Simulation summary

Formula; Case; Functional; Remark; ε(-1/-2) − E_VBM, 4H-SiC [eV]
C_i near the SiO2/4H-SiC(0001) and (000-1) interfaces (structure model 3); 4H-SiC (000-1) C-face/SiO2, interface 2, 5.4 Å into the 4H-SiC, charge +2 bonded to 1 C and 2 Si, charge -2 bonded to 4 Si; HISS; "one site in one model; the defect moves or rebonds away from this site; its depth differs with its charge; the same calculation in HSE06 missed its lab check"; 3.39